According to PBEsol on HSE06 geometries, an N vacancy (charge +2; spin moment 1 μB; 5.8 Å into the Al0.25Ga0.75N from the interface at the N face (000-1) of Al0.25Ga0.75N; nearest its centre are Ga at 2.1 Å, Al at 2.1 Å and Ga at 2.2 Å) in a stack of Si3N4 on the polar faces of Al0.25Ga0.75N (remark: atoms' shifts narrowly missed their lab check; one small model of the interface) has an initial-state N 1s binding-energy shift caused by the defect (one atom 3.1 Å from the defect's centre, the highest in value of 3 sorts there) of 0.89 eV, an initial-state N 1s binding-energy shift caused by the defect (one atom 3.2 Å from the defect's centre, the 3rd highest in value of 3 sorts there) of 0.69 eV, an initial-state N 1s binding-energy shift caused by the defect (mean over 3 atoms 3.2 Å from the defect's centre, the 2nd highest in value of 3 sorts there) of 0.84 eV, an initial-state N 1s binding-energy shift caused by the defect (one atom 3.2 Å from the defect's centre, the highest in value of 3 sorts there) of 0.89 eV, an initial-state N 1s binding-energy shift caused by the defect (one atom 3.3 Å from the defect's centre) of 0.86 eV and an initial-state Ga 2p binding-energy shift caused by the defect (one atom 3.3 Å from the defect's centre) of 0.72 eV. According to PBEsol on HSE06 geometries, an N vacancy (charge 0; spin moment 1 μB; 4.1 Å into the Al0.25Ga0.75N from the interface at the N face (000-1) of GaN; nearest its centre are Ga at 1.9 Å, Ga at 1.9 Å and Ga at 1.9 Å) in a stack of pseudomorphic Al0.25Ga0.75N/GaN(0001) (remark: atoms' shifts narrowly missed their lab check; one small model of the interface; the alloy is an ordered stand-in) has an initial-state N 1s binding-energy shift caused by the defect (mean over 2 atoms 3.1 Å from the defect's centre, the highest in value of 3 sorts there) of 0.15 eV, an initial-state Ga 2p binding-energy shift caused by the defect (one atom 3.2 Å from the defect's centre) of 0.02 eV, an initial-state N 1s binding-energy shift caused by the defect (mean over 2 atoms 3.2 Å from the defect's centre) of -0.01 eV, an initial-state N 1s binding-energy shift caused by the defect (one atom 3.3 Å from the defect's centre, the lower in value of 2 sorts there) of -0.14 eV and an initial-state N 1s binding-energy shift caused by the defect (mean over 2 atoms 3.3 Å from the defect's centre, the higher in value of 2 sorts there) of 0.01 eV.